vacant O site with 2 N occupying 2 adjacent O sites, near the amorphous Al2O3/amorphous SiO2 interface, distance from interface 1 into the amorphous Al2O3: 0.6 Å
functional: HISS
remark: one site in one model; a metastable level in HSE06; involves a charge at which two N have bonded as N2 or its anion; the defect moves or rebonds away from this site; a nearby site is lower; a lower state of another sort isn't counted; includes a wider rearrangement of the stack; an unsure charge correction; the same calculation in HSE06 missed its lab check
transition level above valence band of amorphous Al2O3 (+3/+2): 2.37 eV